Simulation summary

| Formula | Space group | Functional | Remark | Heat of formation [eV per atom] | experiment |
|---|---|---|---|---|---|
| Mg3BiPAs2 | No. 187 | PBE+D3 | doubtful: it includes the strain energy of another functional's geometry | -0.15 | - |
| AgAuTe | Cmcm | TPSS | doubtful: it includes the strain energy of another functional's geometry | 0.12 | - |
| In2NI | R3m | PET-OMAD-S+D3(BJ) (machine-learned potential) | - | 0.02 | - |
| AgAu3S2 | No. 12 | PET-OMAD-S (machine-learned potential) | - | 0.13 | - |
| TiPt2Pd | No. 99 | GGA-PBE | - | -0.48 | - |
| ScInO3 | R32 | GGA-PBE | - | -2.56 | - |
| PbSc2HfO6 | P4/mmm | SevenNet-0 (machine-learned potential) | - | -2.54 | - |
| cesium hexafluoromanganate(IV) (Cs2MnF6) | No. 225 | GGA-PBEsol | - | -2.74 | - |
| Sc2YN3 | No. 139 | GGA-PBEsol | - | -1.96 | - |
| sodium tetrachloroindate (NaInCl4) | No. 166 | GGA-PBE | - | -1.19 | - |
| RuNi2Co3 | No. 156 | MACE-MPA-0 (machine-learned potential) | - | 0.09 | - |
| ScGaO3 | No. 155 | GGA-PBEsol | doubtful: it includes the strain energy of another functional's geometry | -2.73 | - |
| rock-salt germanium selenide | No. 225 | MS2 | - | -0.18 | GeSe (Pnma): formation enthalpy -50.3 kJ/mol (298.15 K, fluorine combustion calorimetry) |
| TaNbC2 | P-6m2 | PET-OMat-S (machine-learned potential) | - | -0.51 | - |
| PdMnSb | No. 119 | WC | not the ground state; doubtful: it includes the strain energy of another functional's geometry | -0.14 | - |
| TaWS2Se2 | No. 156 | PBE+D3(BJ) | - | -0.86 | - |
| CaZnF4 | No. 123 | rSCAN | doubtful: it includes the strain energy of another functional's geometry | -3.30 | - |
| RuPdNi2Si4 | Pm | r²SCAN | doubtful: it includes the strain energy of another functional's geometry | -0.52 | - |
| YZn2Si2 | No. 164 | PET-OMat-S (machine-learned potential) | - | -0.30 | - |
| W2SSe2Te | No. 156 | rev-vdW-DF2 | - | -0.49 | - |
| VZr4Ti3Si8 | No. 6 | GGA-PBE | - | -0.77 | - |
| ZrSn3S8 | No. 166 | r²SCAN | - | -0.79 | - |
| Ca3VCAs2 | P-6m2 | PW91 | doubtful: it includes the strain energy of another functional's geometry | -0.32 | - |
| Ag2MnOF4 | No. 63 | PBE+U | - | -1.72 | - |